According to r²SCAN with HSE06 band edges, Zr on the Sr site in Sr₂Zr₃O₈ (C2/m) (in the growth regime where the defect forms most readily) (remark: further charges may be stable) has an E_form at the VBM (q = +2) of -7.52 eV and an E_form at the VBM (q = +1) of -2.97 eV.
At the r²SCAN+rVV10 with HSE06 band edges level, a missing Mg atom in Mg₄TeSe₂S (P-4m2) (Wyckoff position 2g (0, 0.5, 0.15), chemical potential limit giving the lowest defect formation energy) shows a formation energy for EF in the middle of the band gap of 1.28 eV.
According to r²SCAN+rVV10 with HSE06 band edges, Sb at the Te position in InSiTe (R-3m) (in the growth regime where the defect forms most readily) has a formation energy for EF in the middle of the band gap of 0.66 eV.
At the r²SCAN level, Rh₂ZnGe(111) (Fm-3m) (Zn-terminated, with Rh beneath) shows a work function of 4.34 eV.